Simulation summary

At the vdW-DF-cx level, intermetallic Mn2NiMg3 (P4/mmm) shows a DOS near EF (about ±0.2 eV) of 0.749 states/eV per atom, a spin polarization near the Fermi level of -57.40 % and a largest local spin magnetic moment μ_spin of 3.210 Bohr magnetons. According to PBEsol+D3(BJ), AgAlSTe (C2) (C2 order) (remark: doubtful: it includes the strain energy of another functional's geometry) has a relative energy E_rel (reference: I212121 ordering) of 4.287 meV per atom. At the vdW-DF-C09 level, IrBaGeO6 (P312) (+1% biaxial strain in the (0001) plane) shows a computed band gap of 0.00 eV. According to HISS, C7H5P (Pc) (at 0.5 GPa) has a computed Eg^dir of 4.256 eV. According to PBEsol+DMFT, intermetallic Mn2Pt5Co (P3m1) (+1.5% biaxial strain in the (0001) plane) has a largest lasting magnetic moment of any d shell in the paramagnetic regime of 3.792 Bohr magnetons and a maximum equal-time d-shell moment of 3.917 Bohr magnetons. According to r2SCAN meta-GGA, intermetallic Pd3Cu3Ga2 (Pmmm) has a lattice parameter a of 3.832 angstrom, a length of lattice vector b of 3.911 angstrom, a length of lattice vector c of 7.154 angstrom, a density ρ of 10.06 g/cc and an average distance from each atom to its closest neighbor of 2.611 angstrom. According to MACE-MPA-0 (machine-learned potential), intermetallic ScCu4Cd (F-43m) has a K0 of 109 GPa. According to DFT (PBEsol), silver mercury indium selenide (Ag3Hg2In3Se8) (P-4) has a computed band gap of 0.00 eV. According to MACE-MPA-0 (machine-learned potential), SnGe2SiSe8 (P-4) (+1% biaxial strain in the (100) plane) has an E_strain of 0.742 meV per atom and a half-trace of the in-plane stress tensor (compression negative) of 0.395 GPa. According to PET-OMAD-S+D3(BJ) (machine-learned potential), aluminum indium selenide (AlInSe3) (R3m) has a K0 of 46 GPa. At the r2SCAN+D3(BJ)-ATM level, intermetallic TiIr2 (Cmmm) shows a DOS near EF (about ±0.2 eV) of 0.565 states/eV per atom. According to DFT (PBEsol), Al4PAs3 (Amm2) (on the lattice of Ga4PAs3) has a ΘD (elastic) of 409.2 K. At the PET-OMat-S (machine-learned potential) level, magnesium cadmium zinc selenide (Mg2CdZn2Se5) (I-4m2) shows a K0 of 48 GPa. At the MACE-MPA-0 (machine-learned potential) level, titanium tin platinum telluride (TiSnPtTe6) (Cm) shows a volume of 31.1 Å³/atom. At the r2SCAN+D3(BJ) level, hafnium tin selenide (Hf2SnSe6) (P-31m) shows a formation energy per atom of -1.14 eV per atom. At the rVV10 level, C3I3N3 (R-3c) (at 1.5 GPa) (remark: doubtful) shows a direction-averaged hole mass mh (harmonic mean) of 1.248 mₑ.